Calculated properties

tetragonal Pb3CdSSe3 [P4mm, no. 99], +1% biaxial strain in (001), no Poisson relaxation
functional: vdW-DF2
energy relative to the unstrained cell: 1.793 meV/atom
mean in-plane stress, positive in tension: 0.971 GPa

cubic AlN [Fm-3m, no. 225], -2% [110] uniaxial strain
functional: HSE06+BSE
refractive index at 589 nm with excitons: 2.354
lab value: unstrained AlN (P63mc): refractive index = 2.15 (at 413.3 nm)

PtGeTe [Pca21]
functional: MACE-MPA-0 (machine-learned potential)
volume: 21.2 Å³ per atom

Ta3Cr5 [P4/mmm]
functional: LAK
remark: doubtful: it includes the strain energy of another functional's geometry
formation energy: 0.37 eV per atom